Computed values

## TlGaGe2Te2 in R3m, sheet, 1 layer
HSE03 results
computed smallest direct gap: 0.195 eV

## NaFeAs in P4/nmm, neutral vacant Fe site, 24-atom host supercell, chemical potentials taken from the elemental phases
DFT-PBEsol results
formation energy: 0.78 eV

## Ag(0001) in R-3m, t_film = 14.6 Å
rev-vdW-DF2 results
density of states within about 0.2 eV of the Fermi level: 0.297 states/eV per atom

## ZrTaC2 in P4/mmm, neutral Zr-on-Ta antisite, 32-atom host supercell, chemical potentials taken from the elemental phases
DFT (LDA) results
remark: doubtful: it includes the strain energy of another functional's geometry
formation energy: -0.89 eV

## ordered Ge0.5Si0.5O2(100) in Cmmm, t_film = 12.3 Å
PW91 results
ionization energy: 8.10 eV

## MnP-type NiSi(001), t_film = 5.5 Å
DFT-PBEsol results
density of states within about 0.2 eV of the Fermi level: 0.564 states/eV per atom

## ordered GeS0.2Te0.8(010) in Cm, t_film = 6.2 Å
DFT (LDA) results
ionization energy: 5.19 eV

## In(10-10) in P63/mmc, t_film = 11.6 Å
PBE+D3 results
computed band gap: 0.00 eV
experimental value: bulk In (phase not stated): band gap 0 eV (a metal, no gap)